Compound	Symmetry	Theory	Remark	Result
Li2PaSe4Y	P2/m, no. 10	r2SCAN meta-GGA	-	highest spin moment in any atom-centred sphere 1.29 Bohr magnetons
Na5LiFe2(CO3)2(PO4)2	Pm	r2SCAN+U	-	⟨q_Bader⟩(Na) 0.89 e; ⟨q_Bader⟩(Li) 0.91 e; ⟨q_Bader⟩(Fe) 1.50 e; ⟨q_Bader⟩(C) 2.35 e; ⟨q_Bader⟩(P) 3.86 e; ⟨q_Bader⟩(O) -1.49 e
KHf2S4	P2/m	r2SCAN+rVV10	-	ΔHf -1.82 eV/atom
HfNi5P2	Immm, no. 71	r2SCAN meta-GGA	metallic, and in good metals electrons carry most of the heat	B/G 2.48; longitudinal speed of sound 5.93 km/s; transverse wave speed cT 3.04 km/s; Debye velocity 3.40 km/s; Debye temperature TD 442 K; κ_min 1.3 W/m·K